{"compound": "Cu3RuO6", "space_group": "R-3", "method": "r²SCAN+U", "resistivity–mean free path product along the worst axis [×10⁻¹⁶ Ω m²]": 182, "degree of transport spin polarisation [%]": -100}
{"compound": "BaCaIr2N2", "space_group": "P-4m2", "method": "r2SCAN", "resistivity–mean free path product along the worst axis [×10⁻¹⁶ Ω m²]": 147}
{"compound": "La3Ir7Ga2", "space_group": "R-3m", "method": "r2SCAN", "resistivity–mean free path product along the worst axis [×10⁻¹⁶ Ω m²]": 31.3}
{"compound": "MgRuBi", "space_group": "I4/mmm", "method": "r2SCAN", "resistivity–mean free path product along the worst axis [×10⁻¹⁶ Ω m²]": 36.5}
{"compound": "LiV2O4", "space_group": "R-3m", "method": "r²SCAN+U", "resistivity–mean free path product along the worst axis [×10⁻¹⁶ Ω m²]": 294, "degree of transport spin polarisation [%]": 100}
{"compound": "Hf4SiC2", "space_group": "Cmcm", "method": "r2SCAN", "resistivity–mean free path product along the worst axis [×10⁻¹⁶ Ω m²]": 29.5}
{"compound": "Rb2LaF6", "space_group": "P-62m", "method": "r2SCAN", "resistivity–mean free path product along the worst axis [×10⁻¹⁶ Ω m²]": 116, "degree of transport spin polarisation [%]": -100}
{"compound": "Nb3Ag2", "space_group": "I4/mmm", "method": "r2SCAN", "resistivity–mean free path product along the worst axis [×10⁻¹⁶ Ω m²]": 13.8}
{"compound": "Ti4GeSbN2", "space_group": "P-6m2", "method": "r2SCAN", "resistivity–mean free path product along the worst axis [×10⁻¹⁶ Ω m²]": 23.6}
{"compound": "Sc3NiCu2Al3", "space_group": "P-62m", "method": "r2SCAN", "resistivity–mean free path product along the worst axis [×10⁻¹⁶ Ω m²]": 25.8}
{"compound": "Ta2Ru5Si", "space_group": "Pbam", "method": "r2SCAN", "resistivity–mean free path product along the worst axis [×10⁻¹⁶ Ω m²]": 24.4}
{"compound": "Sb4As3", "space_group": "R-3m", "method": "r²SCAN+rVV10", "resistivity–mean free path product along the worst axis [×10⁻¹⁶ Ω m²]": 88.8}
{"compound": "La4PtPS2", "space_group": "P2/m", "method": "r²SCAN+rVV10", "resistivity–mean free path product along the worst axis [×10⁻¹⁶ Ω m²]": 43.9}
{"compound": "TaFeSi2", "space_group": "Immm", "method": "r2SCAN", "resistivity–mean free path product along the worst axis [×10⁻¹⁶ Ω m²]": 36.8}
{"compound": "Sc4CoRh3", "space_group": "Pmmm", "method": "r2SCAN", "resistivity–mean free path product along the worst axis [×10⁻¹⁶ Ω m²]": 27.1}
{"compound": "Sc2RhPtGa4", "space_group": "Amm2", "method": "r2SCAN", "resistivity–mean free path product along the worst axis [×10⁻¹⁶ Ω m²]": 16.9}
{"compound": "RbLuCuSe3", "space_group": "Cmcm", "method": "r²SCAN+rVV10", "resistivity–mean free path product along the worst axis [×10⁻¹⁶ Ω m²]": 102}
{"compound": "La7SbBr12", "space_group": "R-3", "method": "r²SCAN+rVV10", "resistivity–mean free path product along the worst axis [×10⁻¹⁶ Ω m²]": 177}
{"compound": "Ce4N2Te2S", "space_group": "C2/m", "method": "r2SCAN", "resistivity–mean free path product along the worst axis [×10⁻¹⁶ Ω m²]": 226, "degree of transport spin polarisation [%]": 7}
{"compound": "Mg3Sn4", "space_group": "R-3m", "method": "r2SCAN", "resistivity–mean free path product along the worst axis [×10⁻¹⁶ Ω m²]": 8.84}
{"compound": "Hf2NbSn", "space_group": "P4/mmm", "method": "r2SCAN", "resistivity–mean free path product along the worst axis [×10⁻¹⁶ Ω m²]": 14.8}
{"compound": "La3GaAl3", "space_group": "C2/m", "method": "r2SCAN", "resistivity–mean free path product along the worst axis [×10⁻¹⁶ Ω m²]": 57.9, "degree of transport spin polarisation [%]": 20}
{"compound": "Sc2Zr3Al3", "space_group": "Pm", "method": "r2SCAN", "resistivity–mean free path product along the worst axis [×10⁻¹⁶ Ω m²]": 39.7}
{"compound": "Hf3Ti4Bi2", "space_group": "C2/m", "method": "r2SCAN", "resistivity–mean free path product along the worst axis [×10⁻¹⁶ Ω m²]": 50.4}